Simulation summary

With rev-vdW-DF2, we obtain for WMo2ReS8 [Pmm2] (-2.4% [010] uniaxial strain) a maximum first-shell bond length around tungsten of 2.412 Å and a mean transverse normal strain of 0.177 %.

With PBEsol, we obtain for W4Mo3 [Fmm2] (-1% [010] uniaxial strain) a maximum first-shell bond length around tungsten of 2.746 Å and a mean transverse normal strain of 0.310 %.

Calculations on W3Mo [P2/m] ((100) in-plane biaxial strain of -0.8%) with PBE yield a maximum first-shell bond length around tungsten of 2.778 Å and a strain perpendicular to the (100) plane of 0.695 %.

Calculations on WTeMo2O12 [Cm] ((001) in-plane biaxial strain of -1.5%) with PBEsol yield a maximum first-shell bond length around tungsten of 2.134 Å and a strain perpendicular to the (001) plane of 0.909 %.